First-principles data

low-density amorphous InGaZnO4 (4.75 g/cm³), O atom (bonded to 1 In, 1 Ga and 1 Zn; 3.38 Å from the defect) at interstitial H (charge +1; as a hydroxyl; nearest metals In at 2.6 Å, In at 2.6 Å, Zn at 3.7 Å, Zn at 3.7 Å and Zn at 3.8 Å) / DFT (r2SCAN) (remark: such values missed their lab check; a learned potential made the glass; the sign means little, as η is near 1) / oxygen-17 quadrupolar coupling C_Q: 4.53 MHz / quadrupole asymmetry parameter η: 0.91
single Zn-for-Co substitution 4.1 Å under the mixed Al–Co termination of CoAl(110) / RPBE on rescaled rev-vdW-DF2 geometries (remark: the same calculation in rev-vdW-DF2 missed its lab check on pure metals) / formation energy of substitutional Zn on the Co site, referenced to solid Zn and ferromagnetic solid Co: 1.65 eV